{"formula": "*CH3C(CH)O + *O → *CH3C(C)O + *OH on Ru(10-15)", "xc": "r2SCAN+rVV10//rev-vdW-DF2", "remark": "the same calculation in rev-vdW-DF2 missed its lab check", "activation barrier from reactants adsorbed at infinite separation [eV]": 1.41}
{"formula": "H transfer from adsorbed HCOOH to adsorbed acac, giving Hacac* + HCOO*, on Mo(111)", "case": "Hacac: acetylacetone (enol), acac: acetylacetonate", "xc": "r2SCAN+rVV10//rev-vdW-DF2", "remark": "the same calculation in rev-vdW-DF2 missed its lab check", "activation barrier from reactants adsorbed at infinite separation [eV]": 0.78}